Computed values

Within r²SCAN+D3(BJ)-ATM, the (010) surface of Ra2PdO3 in Immm (8.2 Å film) is found to have a surface energy γ of 0.99 J/m^2.

Within HSEsol, the (110) surface of Y8FeGa2 in C2/m (9.5 Å film) (remark: doubtful: it includes the strain energy of another functional's geometry) is found to have a surface energy γ of 1.13 J/m^2.

The (001) face of ScAgSe<sub>2</sub> in P2<sub>1</sub>2<sub>1</sub>2<sub>1</sub> (13.1 Å film) was studied in r²SCAN+SOC, where its surface energy γ equals 0.47 J/m^2.

The (110) face of Co<sub>2</sub>Pt in I4/mmm (5.6 Å film) was studied in MEAM (force field), where its surface energy γ equals 2.30 J/m^2.

The (100) face of CoAuCu<sub>4</sub>Sn<sub>6</sub> in C2/m (6.2 Å film) was studied in GGA-PBEsol, where its surface energy γ equals 1.12 J/m^2.

The (11-20) surface of InAlAs2 in P3m1 (8.3 Å film) was studied in HSE, where its surface energy γ equals 0.54 J/m^2.

Within WC, the (110) face of Sc<sub>2</sub>ZnGa in Fm-3m (7.0 Å film) (remark: doubtful: it includes the strain energy of another functional's geometry) is found to have a surface energy γ of 1.60 J/m^2.

Within BEEF-vdW, the (110) face of NbCo<sub>2</sub>Ga in Fm-3m (8.3 Å film) (remark: doubtful: it includes the strain energy of another functional's geometry) is found to have a surface energy γ of 2.09 J/m^2.

The (100) face of W<sub>2</sub>RuPt in I4/mmm (7.8 Å film) was studied in r²SCAN+SOC, where its surface energy γ equals 3.44 J/m^2.

The (0001) face of RhCu<sub>3</sub>Ga<sub>3</sub> in P6<sub>3</sub>/m (6.2 Å film) was studied in HISS (remark: doubtful: it includes the strain energy of another functional's geometry), where its surface energy γ equals 1.12 J/m^2.

The (110) face of Pt<sub>2</sub>Ni<sub>3</sub>Al<sub>5</sub> in P2/m (8.2 Å film) was studied in HSE (remark: doubtful: it includes the strain energy of another functional's geometry), where its surface energy γ equals 1.93 J/m^2.

Within GGA-PBEsol, the (11-20) face of NaHgF<sub>3</sub> in R3c (11.7 Å film) is found to have a surface energy γ of 0.28 J/m^2.